Computed values

With OFR2, we obtain for C11b Cr2Al (space group I4/mmm) (remark: doubtful: the average over energy may be far from the value at the Fermi level itself, and can even change the other way) an electronic density of states near the Fermi level (within about 0.4 eV) of 0.762 states/eV per atom. With DFT-HSE06, we obtain for Ga<sub>Ge</sub> in Mn<sub>2</sub>Ge (space group No. 194) (site fraction 1/12) an electronic density of states near the Fermi level (within about 0.4 eV) of 0.351 states/eV per atom, a spin polarization near E<sub>F</sub> of -31.66 %, a total spin magnetic moment of the cell of 79.22 μB and a largest on-site spin moment of 3.529 μB.